Computed values

* Li2HfSSe2 [C2/m]: r²SCAN avg. NN distance at the Li site (7 neighbors) 2.904 Å